Calculated properties

Crystal	System	Method	Remark	Result
BPSG with an atomic ratio B:P:Si = 3:2:14 (modeled as Si28B6P4O75)	reaction P-O + CH3OH → P-OCH3 + H-O of one molecule with one P-O bond, one representative 1.57 Å P–O bond in a 123° P–O–Si linkage, with 4 O ligands on the attacked P and 1 P and 1 Si on the leaving O	transition-state theory on r2SCAN+rVV10	not checked against measurements; the glass is a bond-switching model; no tunnelling or back reaction	log10 of the prefactor in s⁻¹ (including the zero-point term, 25 °C) 13.7; log10 of the prefactor in s⁻¹ (including the zero-point term, 400 °C) 12.9; log10 of the prefactor in s⁻¹ (including the zero-point term, 900 °C) 12.6
amorphous hydrogenated silicon carbide (a-SiC:H) containing 42 at.% hydrogen (Si40C44H60 model)	reaction Si-Si + CH3OH → Si-OCH3 + H-Si of one molecule with one Si-Si bond, one 2.39 Å Si–Si bond picked for a low transition state, attacked Si bonded to 2 C and 2 Si, leaving Si bonded to 1 H, 2 C and 1 Si at 98°, 116° and 116° to the bond	transition-state theory on r2SCAN+rVV10	not checked against measurements; the glass is a bond-switching model; no tunnelling or back reaction	log10 of the prefactor in s⁻¹ (including the zero-point term, 25 °C) 14.3; log10 of the rate constant in s⁻¹ (once the molecule is beside the bond, 400 °C) 1.8; log10 of the rate per bond in s⁻¹ (in equilibrium with the gas at 1 bar, 400 °C) -9.0; log10 of the prefactor in s⁻¹ (including the zero-point term, 400 °C) 13.2; log10 of the rate constant in s⁻¹ (once the molecule is beside the bond, 900 °C) 6.3; log10 of the rate per bond in s⁻¹ (in equilibrium with the gas at 1 bar, 900 °C) -3.5
densified glassy SiO2	reaction Si-O + H2 → Si-H + H-O of one molecule with one Si-O bond, single typical site: bond length 1.61 Å, Si under attack with 4 O neighbors, departing O with 2 Si neighbors and a bond angle of 142°	transition-state theory on r2SCAN+rVV10	not checked against measurements; the glass is a bond-switching model; no tunnelling or back reaction	log10 of the prefactor in s⁻¹ (including the zero-point term, 25 °C) 10.4; log10 of the rate constant in s⁻¹ (once the molecule is beside the bond, 400 °C) -10.1; log10 of the rate per bond in s⁻¹ (in equilibrium with the gas at 1 bar, 400 °C) -15.1; log10 of the prefactor in s⁻¹ (including the zero-point term, 400 °C) 10.5; log10 of the rate constant in s⁻¹ (once the molecule is beside the bond, 900 °C) -1.4; log10 of the rate per bond in s⁻¹ (in equilibrium with the gas at 1 bar, 900 °C) -5.9